formula & space group & case & functional & electron work function [eV] \\
\hline
Mg$_{10}$SrLi$_2$ & Fmmm, no. 69 & (0 0 1)-oriented surface & r2SCAN & 3.28 \\
Sc$_7$SbS$_5$ & Cmcm, no. 63 & (1 3 0)-oriented surface & r2SCAN & 3.08 \\
Ru$_3$MnTi$_4$ & P4/mmm, no. 123 & (1 1 3)-oriented surface & r2SCAN & 3.76 \\
PbIn$_6$Pt$_2$Ce & I4/mmm, no. 139 & (1 0 3)-oriented surface & RPBE & 3.34 \\
RhSn & P213 & (201) surface & r2SCAN & 4.55 \\
Ru$_2$Ba$_3$LiO$_9$ & Cmcm, no. 63 & (0 0 1)-oriented surface & r2SCAN & 4.11 \\
InRh$_2$Sc$_6$ & Immm, no. 71 & (1 0 0)-oriented surface & r2SCAN & 2.87 \\
TmFe3Si2(11-20) surface & P6/mmm & - & r2SCAN & 3.91 \\